Calculations on MgGeN2 (P3m1) (-1.5% biaxial strain in the (0001) plane) with PBEsol on HSE06 bands+SOC yield a 300 K electron mobility averaged over x, y and z of 576.6 cm²/(V s), an average in-plane electron mobility at room temperature (strain plane) of 618.0 cm²/(V s) and a mobility of electrons along the normal to the strained plane at room temperature of 494.0 cm²/(V s).